[DFT (LDA)] perovskite-phase SrTiO3 with La occupying 2 of the Sr sites and Ga occupying 2 of the Ti sites in 8 formula units, one quasi-random cell, stress-free, space group Amm2, pseudocubic axes a ≤ b ≤ c (remark: not checked against measurements): lattice parameter along the a axis = 3.836 angstrom, b lattice parameter = 3.859 angstrom, cell length c = 3.859 angstrom, cell volume per formula unit = 57.12 Å^3, mean interoctahedral B–X–B bond angle = 167.0 °, maximum deviation from 90° of the angles between lattice vectors = 0.3 °
[PBEsol (partly with r2SCAN force constants) + T-matrix and Boltzmann transport] ZnO, gallium at the zinc position (Ga_Zn), 1E20 defects/cc, defect charge +1, free-carrier scattering off (remark: the same calculation in r2SCAN missed its lab check on dopants that give free carriers; the defect's scattering is probably a little low): lattice thermal conductivity perpendicular to the c axis at 300 K = 41.5 W/(m·K), lattice thermal conductivity along the c axis at 300 K = 45.1 W/(m·K)
[detailed balance with unit sticking on rev-vdW-DF2] Hf/N-terminated HfN(100) with adsorbed HfCl3 (remark: this method missed its lab check on binding energies): log10 k_des(200 °C) in s⁻¹ = -24.0, log10 k_des(300 °C) in s⁻¹ = -16.6, log10 k_des(400 °C) in s⁻¹ = -11.5
[CCSD(T)//ωB97X-D3(BJ)] gas-phase dissociation AlH2(vinyl) → AlH2 + C2H3 (remark: not checked against measurements): 0 K bond dissociation energy = 3.90 eV